Simulation summary

In the lab, unstrained SiC (4H, P63mc) shows a = 3.073, c = 10.115 Å. In the lab, unstrained SiC (mixed 4H and 6H, P63mc) shows a density of 3.21 g/cm³ (ceramic, sintered with 1.5 wt% C added, about 0.6 wt% O in powder). 4H-SiC ((0001) biaxial strain, ε = +0.5%) was studied in PBEsol, where its unit cell dimension a equals 3.095 angstrom, its c lattice constant equals 10.07 angstrom, its density equals 3.188 g/cm^3, its average distance from each atom to its closest neighbor equals 1.892 angstrom, its distance from silicon to the closest atom in its first coordination shell equals 1.891 angstrom and its distance from silicon to the furthest atom in its first coordination sphere equals 1.897 angstrom. In experiments on InN (wurtzite, P63mc) at ambient pressure, the band gap is 0.7 eV (298 K, approximate). Within HSE06, wurtzite InN (P63mc, hexagonal) (under an applied pressure of 4.5 GPa) is found to have a calculated electronic band gap of 0.86 eV.